AuCdCs2O (space group P21/m), (010) face, thickness t = 9.7 Å; DFT (r2SCAN); surface energy: 0.3 J/m²
LaNRh2Si2 (space group I4/mmm), (100) face, thickness t = 8.0 Å; WC (remark: doubtful: it includes the strain energy of another functional's geometry); surface energy: 2.0 J/m²
copper sesquioxide (space group Fdd2), (110) face, thickness t = 3.7 Å; CHGNet 0.3.0 (machine-learned potential); surface energy: 1.1 J/m²
ZrTaC2 (space group P4/nmm), (100) surface, 4.8 Å film; vdW-DF-cx (remark: doubtful: it includes the strain energy of another functional's geometry); surface energy: 3.8 J/m²
Ni2PdSc3 (space group P4/mmm), (110) face, thickness t = 8.9 Å; hybrid DFT (HSE06) (remark: doubtful: it includes the strain energy of another functional's geometry); surface energy: 1.3 J/m²
Mo2Nb3W (space group Cm), (010) face, thickness t = 6.4 Å; BEEF-vdW (remark: doubtful: it includes the strain energy of another functional's geometry); surface energy: 3.2 J/m²
Co2NiRu (space group P-6m2), (11-20) face, thickness t = 7.7 Å; hybrid DFT (HSE06) (remark: doubtful: it includes the strain energy of another functional's geometry); surface energy: 1.7 J/m²
InNOZn (space group Pca21), (100) face, thickness t = 8.8 Å; hybrid DFT (HSE06); surface energy: 1.2 J/m²
Al3RuSc3Sn2 (space group P-62m), (10-10) face, thickness t = 12.0 Å; SevenNet-l3i5 (machine-learned potential); surface energy: 0.9 J/m²
Pd2Pt2Sn (space group C2/m), (100) face, thickness t = 9.4 Å; hybrid DFT (HSE06) (remark: doubtful: it includes the strain energy of another functional's geometry); surface energy: 1.5 J/m²
PdZn5 (space group Amm2), (010) face, thickness t = 8.4 Å; vdW-DF3-opt1 (remark: doubtful: it includes the strain energy of another functional's geometry); surface energy: 1.1 J/m²
CdPb2SnTe4 (space group P4mm), (110) face, thickness t = 6.3 Å; DFT (PBEsol); surface energy: 0.2 J/m²
Cu3Ir2 (space group R-3m), (10-11) face, thickness t = 6.9 Å; hybrid DFT (HSE06) (remark: doubtful: it includes the strain energy of another functional's geometry); surface energy: 2.2 J/m²
C2Hf3NbSi2 (space group P3m1), (11-20) face, thickness t = 4.8 Å; PET-OMat-S (machine-learned potential); surface energy: 2.1 J/m²
BaLi2SiTe4 (space group I-42m), (100) face, thickness t = 7.5 Å; DFT (LDA) (remark: doubtful: it includes the strain energy of another functional's geometry); surface energy: 0.4 J/m²
TlInF3 (space group C2/m), (010) surface, 8.7 Å film; PET-MAD-S 1.6 (machine-learned potential); surface energy: 0.3 J/m²